Calculated properties

At the HSEsol level, the (11-20) surface of Ru2Co3Ni (space group P3m1) (6.5 Å film) (remark: doubtful) shows a work function of 4.5 eV.
At the DFT-LDA level, a (100)-oriented slab of GaNi4Pt4 (about 8 Å thick (on the ordered crystal's own axes), with Co for the outermost Ni) shows a net spin moment of 0.6 μB per atom.
At the SevenNet-l3i5 (machine-learned potential) level, monoclinic PtPd5La2Si (space group Cm, No. 8) shows a volume of 19 Å³/atom.
At the vdW-DF-cx level, a 2D sheet of Pt4S2Se3Te3 (remark: doubtful) shows a valence band maximum below the vacuum level of 4.3 eV.
At the HSE level, V4N3 (space group I4/mmm) (remark: doubtful: it includes the strain energy of another functional's geometry) shows a formation enthalpy of -1.1 eV per atom.
According to GGA-PBEsol, orthorhombic Al5NiPdCa (space group Imm2, No. 44) has a computed electronic band gap of 0.0 eV.
At the r²SCAN level, a Pt_{Ir} center in monoclinic IrLa2Ca2 (space group P2/m, No. 10) (1 in 6) shows an electronic density of states near the Fermi level (within about 0.4 eV) of 0.940 states/eV per atom.
According to EV93, Sc substituting for Ca (next to 12 Al and 4 Ca) in Ca3YAl8 (space group P3m1) (1 in 9) has an electronic density of states near the Fermi level (within about 0.4 eV) of 0.528 states/eV per atom.
According to PET-MAD-S 1.6 (machine-learned potential), a Nb_{i}× center in monoclinic Nb2NiS6 (space group C2/m, No. 12) (27-atom cell, from the pure elements) (remark: doubtful: it includes the strain energy of another functional's geometry) has a defect formation energy of -0.9 eV.
According to r²SCAN, a (100)-oriented surface of tetragonal AlCoGe (space group P4/nmm, No. 129) (11.7 Å film) has a mean nearest-neighbour distance of 2.375 angstrom, a film thickness measured between the outermost atomic centers of 10.17 angstrom and a minimum interatomic distance of 2.303 angstrom.
According to PET-OMat-S (machine-learned potential), an Ir_{Mg} center in CaIrO3-type MgSiO3 (1 in 6) has an energy of substitution of 8.4 eV.
At the r²SCAN level, a Ge_{C} center (site 1 of 6) in trigonal WNb2Si3C6 (space group P3m1, No. 156) (1 in 24) shows an energy of substitution of 3.4 eV.
At the r²SCAN level, a Na_{Zr} center in rhombohedral CrV3Zr2 (space group R-3m, No. 166) (1 in 8) shows a lattice constant a of 5.303 angstrom, a c lattice constant of 12.08 angstrom, an avg. dopant–NN distance (16 neighbors) of 3.167 angstrom and a volumetric strain based on volume per atom of 1.506 %.
At the DFT-LDA level, a Sb_{As} center in tetragonal PdYAs (space group P4/nmm, No. 129) (1 in 8) shows an electronic density of states near the Fermi level (within about 0.4 eV) of 0.174 states/eV per atom.
At the DFT-LDA level, a (001)-oriented surface of orthorhombic In2PdZr (space group Cmcm, No. 63) (10.4 Å film) shows an electronic density of states near the Fermi level (within about 0.2 eV) of 0.664 states/eV per atom.
According to r²SCAN, monoclinic Pt3Fe2VTi6N3 (space group C2/m, No. 12) has a spin polarization near the Fermi level of 8.83 %, a max. atomic spin moment ms of 2.525 μ_B and an energy relative to the composition-weighted average of Ti2VPtN and Ti2FePtN in their P4/mmm forms of -1.620 meV per atom.